First-principles data

## hydroxylated, reconstructed tetragonal SrTiO3(001) with a SrO termination, twofold Sr-bridging OH and lattice OH, after adsorbing 1.7 HF per nm², surface unit cell of 1.21 nm²
rev-vdW-DF2//r²SCAN+rVV10 results
shift of the vacuum level from the unmodified surface (against the potential deep in the slab): 0.71 eV

## alpha-Al2O3 (R-3c), complex of an interstitial Cu atom and a substitutional C impurity at the O site, energetically preferred configuration in each charge state
DD-r²SCAN results
remark: the spin is unsure; not checked against measurements
relaxation volume (charge +1, Fermi level at the valence band top): 14.7 Å³
relaxation volume (charge +1, Fermi level at the conduction band bottom): 22.8 Å³

## GaN(0001) with 0.75 ML Cl (three per four top-layer Ga atoms), one impact of a neutral 15 eV Ar atom, vertical incidence, aimed 0.1 Å from the highest Ga, line passing 1.78 Å from an Cl at z = +1.8 Å and 1.85 Å from an Cl at z = +1.8 Å (z up from the top), slab 0 K
r²SCAN molecular dynamics results
remark: one trajectory, not a mean
greatest recoil energy of any of the slab's Cl atoms: 2.04 eV

## antipolar orthorhombic (Pbca) HfO2 with Sc on 6.25% of the cation sites and P on 6.25% of the cation sites, stress-free, one quasi-random Hf28Sc2P2O64 cell
LDA results
remark: not checked against measurements
shortest edge of the pseudocubic cell: 4.966 Å
middle edge of the pseudocubic cell: 5.018 Å
longest edge of the pseudocubic cell: 5.145 Å

## W2C (P-31m), Mn diffusing by the vacancy mechanism, on the W sublattice, in a pair with one W vacancy
optB86b-vdW on r²SCAN geometries results
remark: not checked against measurements; a lower path may be missing; activation energies built on it missed their lab check
migration barrier (along [001]): 2.56 eV
upper bound on the migration barrier (in all three dimensions): 2.62 eV
top of the highest hop in which the guest moves (above the lowest guest-vacancy pair): 1.68 eV

## amorphous In-Ga-Zn-O (In:Ga:Zn = 3:1:1), O atom (bonded to 3 In; 2.67 Å from the defect) at an O vacancy holding one H (charge -1; as H on metal; the missing O was bonded to 4 In; nearest metals In at 2.1 Å, In at 2.1 Å, In at 2.5 Å, In at 2.6 Å and In at 2.8 Å)
HSE06 on r²SCAN geometries results
remark: such values missed their lab check; a learned potential made the glass; it may ionize in a larger cell; metals trap two of the electrons, and in HSE06 such forms are almost never as stable as charge +1
quadrupole coupling C_Q of ¹⁷O: 4.84 MHz

## ZnInGaO4 (R3m), Au on In's site, ordered model, charge +2, no free-carrier scattering, 1e20 defects/cm³
PBEsol (partly with r²SCAN force constants) + T-matrix and Boltzmann transport results
remark: the same calculation in r2SCAN missed its lab check on dopants that give free carriers; the defect's scattering is probably a little low; the change in the bonds probably reaches beyond the atoms calculated; the real, disordered material conducts heat much less well
lattice thermal conductivity at 300 K (along c): 14.4 W/(m K)

## vapor-phase conversion of RhH(PF3)3 into RhH2I(PF3)3 via HI oxidative addition
ωB97X-D3(BJ) results
I-H distance (broken bond, in the product): 3.22 Å
I-H Mayer bond order (broken bond, in the product): 0.00
Rh-I distance (new bond in the product): 2.69 Å
Rh-I Mayer bond order (new bond in the product): 0.83
Rh-H distance (new bond in the product): 1.58 Å
Rh-H Mayer bond order (new bond in the product): 0.80

## BN (F-43m), Si on B's site, charge 0, spin 1/2, about C3v symmetry, nucleus: B with 4 N at 1.54 to 1.57 Å, 2.61 Å from the atom with the most spin, mean of 6 alike
HSE06 results
remark: this charge is never the stable one; the cell is far too small for this state; in a test radical the isotropic part was over 25% off the all-electron value
isotropic ¹¹B hyperfine coupling a: -0.14 MHz
axial ¹¹B hyperfine coupling b (A∥ = a + 2b): 0.60 MHz

## acid dissociation [B(C2O4)(OH)(H2O)] ⇌ [B(C2O4)(OH)2]⁻ + H⁺ in water, ligand, in any protonation state: oxalate
PBE0-D3(BJ)/SMD//B3LYP-D4 with no outer waters and a literature proton hydration energy results
remark: the same calculation in ωB97M-V/SMD missed its lab check; the method's mean absolute error on like measurements is 4.1 log units
pKa at 25 °C: -5.1

## gaseous Al(CF3)Cl, name: chloro(trifluoromethyl)aluminium
binary-encounter-Bethe (BEB) theory on G0W0 levels//ωB97X-D3(BJ) results
remark: not checked against measurements
electron-impact ionization rate coefficient (Maxwellian electrons, kT = 2 eV): 2e-16 m³/s
electron-impact ionization rate coefficient (Maxwellian electrons, kT = 3 eV): 1.7e-15 m³/s
electron-impact ionization rate coefficient (Maxwellian electrons, kT = 5 eV): 1.2e-14 m³/s
electron-impact ionization rate coefficient (Maxwellian electrons, kT = 10 eV): 6.7e-14 m³/s

## a-GaZnO (Ga:Zn = 1:5), Zn atom (bonded to 3 O and 1 H; to 4 O without the defect; 1.71 Å from the defect) at interstitial H (charge -1; as H on metal; nearest metals Zn at 1.6 Å, Zn at 1.7 Å, Zn at 2.5 Å, Zn at 3.0 Å and Ga at 3.0 Å)
r2SCAN results
remark: not checked against measurements; a learned potential made the glass; usually not the lowest form at this charge; includes a lasting rearrangement of the glass; without the cell's charged background, about 0.2 eV higher per unit of positive charge; with the core hole its sign may differ
initial-state Zn 1s binding-energy shift (relative to its element's mean in the defect-free film): 0.47 eV
initial-state Zn 1s binding-energy shift (relative to the same atom without the defect): 0.30 eV